Crystal	Space group	Theory	Near-Fermi-level density of states (DOS, window half-width ≈ 0.2 eV) [states/eV per atom]	Average Fermi velocity [10⁵ m/s]
tetragonal V<sub>3</sub>Re	P4/mmm	PBEsol	1.036	4.019